## N_O defect in a-In-Ga-Zn-O with a cation ratio of In:Ga:Zn = 1:1:2, O site with d(O–Zn) = 1.97 Å and d(O–In) = 2.12, 2.17, 2.30 Å in the defect-free cell
HISS results
remark: a learned potential made the glass; not checked against measurements, and a related check on crystals missed; a single hole may be bound too weakly; one site in one model
effective correlation energy U_eff: -0.14 eV